DFT results

transition-state theory on optB88-vdW//r2SCAN+rVV10 (no better than guessing on published processes) gives the initial uptake of HfCl4 after the inhibitor butanal (100 Pa; a layer with a one-molecule gap in each cell wherever it stays) on bare C54-TiSi2(001) versus amorphous SiO2 with 4.1 OH per nm² (precursor at 10 Pa) (remark: r2SCAN+rVV10 missed its lab check on sticking probabilities; first steps on ideal surfaces, not a film's selectivity; one patch of a glass that a learned potential made; the slab has a lower form; this approach missed its lab check on selectivity; uptake on TiSi2(001) is rough) a log₁₀ of the uptake-rate ratio of TiSi2(001) to SiO2 at 150 °C of 0.0 and a log₁₀ of the uptake-rate ratio of TiSi2(001) to SiO2 at 250 °C of 0.0.